Simulation summary

| Crystal | Symmetry | Case | Functional | Remark | Result |
|---|---|---|---|---|---|
| Sc2MnAl3 | R-3m, rhombohedral | - | DFT (r2SCAN) | - | calculated energy gap 0.00 eV |
| Mg4S9 | P1, triclinic | - | DFT (r2SCAN) | - | magnetic moment 0.00 μ_B/atom |
| fluorite-type holmium dihydride | - | - | DFT (r2SCAN) | 4f moments left out | magnetic moment 0.00 μ_B/atom |
| TlAlTe2 | I4/mcm, tetragonal | - | r²SCAN+rVV10 | - | magnetic moment 0.00 μ_B/atom |
| MgMnCrSe3 | Cm, monoclinic | - | r²SCAN+rVV10 | - | density ρ 5.15 g/cm3; formation energy ΔE_cp relative to the most competing phases 64 meV atom⁻¹; cohesive energy 3.84 eV per atom; total DOS at the Fermi energy 0.04 per eV per atom |
| CoSbS | R3m | - | DFT (r2SCAN) | - | ΔH_f -0.15 eV per atom |
| MgAs2O6 | P-31m, trigonal | - | AFQMC on cohesion (against r²SCAN) | - | AFQMC correction to E_coh 0.05 eV per atom |
| KFeIO6 | P312, trigonal | - | r²SCANh | - | E_g (r2SCANh) 1.24 eV; minimum direct gap minus fundamental gap from r2SCANh 0.10 eV |
| silver cadmium iodide | R3m, rhombohedral | non-spin-polarized | r²SCAN+rVV10 | - | density ρ 5.67 g/cm3; cohesive energy 2.32 eV per atom |
| BaSnCl6 | P63/m, hexagonal | - | r²SCAN+rVV10 | - | density ρ 3.30 g/cm3; formation energy ΔE_cp relative to the most competing phases 32 meV atom⁻¹; cohesive energy 3.54 eV per atom |
| Li2Nd2CS2 | R-3m, rhombohedral | - | DFT (PBE) | - | density ρ 4.72 g/cm3; formation energy ΔE_cp relative to the most competing phases 12 meV atom⁻¹ |
| Li14Al2Si3 | R-3m, rhombohedral | - | DFT (PBE) | - | magnetic moment 0.00 μ_B/atom |